TaNb3C2Se4 in Cm by HSE06+D3(BJ) => formation energy -0.94 eV/atom